DFT results

Within r²SCAN molecular dynamics, the recoil ejection of TiCl from the surface of clean TiN(100) surface after addition of 2.8 Cl/nm² (recoil: 8.573 eV to whole TiCl, direction: outward normal, Ti-N bonds to surface: 5, depth of group's Ti below highest atom: 2.31 Å, cell: 0.71 nm², temperature: 0 K, one trajectory) is found to have a peak force opposing TiCl ejection of 4.32 eV/Å, an upward displacement of the TiCl at maximum restoring force of 0.930 Å, an emission angle θ with respect to the surface normal as the TiCl comes clear of 8 degrees, an in-plane translational energy of TiCl on leaving the surface of 0.01 eV, a KE_rot + KE_vib of TiCl as it clears the surface of 0.01 eV and a kinetic energy in the slab upon escape of the TiCl species of 0.58 eV.
Interstitial H (charge -1; 4.7 Å into the amorphous Hf0.5Zr0.5O2 from the SiO2/Hf0.5Zr0.5O2 interface nearest the channel's lower face; nearest its centre are H at 0.0 Å, Zr at 2.0 Å and Zr at 2.1 Å) in a stack of Hf0.5Zr0.5O2/SiO2 gate stack on Si(001) was studied in PBEsol on HSE06 geometries (remark: atoms' shifts narrowly missed their lab check; one small model of the interface), where its defect-induced O 1s XPS binding energy shift in the initial-state approximation for the one atom of the highest-valued of 3 types located 2.4 Å from the center of the defect equals -0.08 eV, its defect-induced initial-state O 1s core-level shift for one atom 2.7 Å from the defect center equals -0.07 eV, its initial-state ΔBE(O 1s) due to the defect (avg. of 2 atoms, 2.9 Å from defect center) equals -0.07 eV, its defect-induced initial-state O 1s core-level shift for one atom 3.1 Å from the defect center equals -0.10 eV, its initial-state ΔBE(Zr 3d) due to the defect (avg. of 2 atoms, 3.4 Å from defect center) equals -0.07 eV and its defect-induced initial-state Hf 4f core-level shift for one atom 3.5 Å from the defect center equals -0.16 eV.
Within rev-vdW-DF2, the band of the antisymmetric Si-N stretch of NH bonded to two Si (one mode per cell) at the reacting site after the step N-H* + MoCl5 → N-MoCl4* + HCl on β-Si3N4(0001) with surface densities of 6.0 nm⁻² for NH2 and 6.0 nm⁻² for NH (computational cell 1.5 nm² in area) (remark: such values missed their lab check in r2SCAN+rVV10; other bonds also changed, which the equation doesn't show; the product may have lower forms; less sure, as it couples to atoms that were held) is found to have a harmonic wavenumber of 912 cm⁻¹.
Within DD-RSH-CAM, Pd on Cd's site in zinc-blende CdS (space group F-43m) is found to have a zero-phonon line for hole capture in charge state -1 of 1.87 eV, a relaxation energy E_rel (hole capture, initial charge -1) of 0.36 eV, a ⟨ħω⟩ (h⁺ capture, initial q = -1) of 27 meV, a S (Huang–Rhys, lower bound) for h⁺ capture at q = -1 of 13.2, a classical NMP hole-capture barrier (initial charge state -1) of 1.61 eV and a PL peak position for radiative hole capture by the -1 charge state of 1.51 eV.
Ca on Ga's site next to Zr on Ga's site in β-Ga2O3 (space group C2/m) (charge 0, on the Ga site with 6 O at 1.94 to 2.07 Å) was studied in DFT-r2SCAN (remark: such values missed their lab check), where its ΔE_B(O 1s) w.r.t. perfect bulk (initial-state approx., 1 atom, 1.4 Å from defect center) equals -0.14 eV, its ΔE_B(O 1s) w.r.t. perfect bulk (initial-state approx., 1 atom, 1.6 Å from defect center) equals -0.25 eV, its oxygen 1s initial-state core-level shift (CLS) in binding energy with respect to the pristine crystal, for the one atom with the lower value among 2 inequivalent types 2.6 Å from the center of the defect equals -0.83 eV, its initial-state ΔE_B(O 1s) w.r.t. perfect crystal (one atom at r = 2.6 Å from defect center, higher-valued of 2 site types at this r) equals 0.29 eV, its oxygen 1s initial-state core-level shift (CLS) in binding energy with respect to the pristine crystal, for the one atom with the lower value among 2 inequivalent types 2.7 Å from the center of the defect equals -0.53 eV and its initial-state ΔE_B(O 1s) w.r.t. perfect crystal (one atom at r = 2.7 Å from defect center, higher-valued of 2 site types at this r) equals -0.01 eV.
Within DFT-HSE06, the magnesium-boron pair (Mg_{Si}–B_{Si}) in 4H-SiC (Si(k) and Si(k) sites, total magnetization 2 μ_B (q = -1) and 1 μ_B (q = -2)) (remark: the spin is unsure; from an extrapolated curve; such barriers missed their lab check, and real ones can be far lower) is found to have a classical electron capture barrier at charge -1 from the configuration coordinate diagram of 2.18 eV and a height of the crossing point above the initial-state minimum in the configuration coordinate diagram, hole capture at q = -2 of 0.58 eV.
Within r²SCAN+rVV10//rev-vdW-DF2, the reaction HCOOH* → COOH* + H* on Ru(0001) precovered with 11.8 F per nm² (1.02 nm² cell) (remark: the same calculation in rev-vdW-DF2 missed its lab check on clean surfaces' barriers) is found to have a reaction barrier measured from the adsorbed reactant of 1.47 eV, an activation energy of the reverse reaction from the separately adsorbed products of 0.29 eV and a change in apparent activation energy relative to the clean surface, both measured from the gas phase of 0.96 eV.
In on Ga's site next to Li on Ga's site in wurtzite GaN (space group P63mc) (charge -1, spin 1/2, about Cs symmetry, nucleus: Ga with 4 N at 1.93 to 1.97 Å, 1.94 Å from the atom with the most spin) was studied in DFT-HSE06, where its nuclear quadrupole coupling constant (NQCC) of gallium-69 equals 15.7 MHz, its nuclear quadrupole coupling asymmetry η equals 0.37, its site spin magnetisation (Voronoi-cell integration) equals -0.007 electrons, its site-projected net spin of s character (PAW sphere) equals -0.005 electrons, its spin-up minus spin-down p occupation in the atom's PAW sphere equals -0.011 electrons and its N_d↑ − N_d↓ in the atom's PAW sphere equals 0.007 electrons.
Within DFT-PBEsol, Ge-alloyed polar Pca2₁ Hf0.75Zr0.25O2 with Ge on 6.25% of cation sites (zero stress, single Hf23Zr7Ge2O64 SQS, lowest-energy unconstrained switching path found, 32 f.u. reversed) (remark: not checked against measurements) is found to have a barrier height for polarization switching of 30.6 meV per formula unit.
A Si atom (bonded to 2 H and 2 N, and to O of the surface) of intact adsorbed SiH2(NMe2)2 on surface-hydroxylated m-HfO2(-111) (2.3 OH_t and 2.3 OH_br per nm²) (θ = 0.76 nm⁻²) was studied in HSE06 ΔSCF on r²SCAN+rVV10 geometries (remark: its lab check passed, but had no case like this; a bond of the surface opens), where its Si 2p3/2 BE (vs. E_vac of the adsorbate-free surface, one-point calibration to experiment) equals 106.27 eV.
An ordered monolayer of the silanetriol C6H8O3Si (O-H* + R-Si(OH)3 → O-Si(OH)2R* + H2O, R = phenyl) on hydroxylated rutile SnO2(110), with 4.7 terminal OH and 4.7 bridging OH per nm² was studied in optB88-vdW on rev-vdW-DF2 geometries (remark: this kind of calculation missed its lab check; sensitive to the slab's thickness; the silanes aren't cross-linked; at one density or more, includes a rearrangement of the surface), where its packing density with the lower energy per molecule (3.11 vs. 4.66) equals 3.11 molecules/nm².
HI on PF3/Mo(110) at a precoverage of 3.6 PF3/nm² (slab area 1.12 × 10⁻¹⁴ cm² per cell) was studied in rev-vdW-DF2, where its shortest I-Mo distance (adsorbate I, surface Mo) equals 2.84 Å and its d(I–H) in the adsorbate equals 1.69 Å.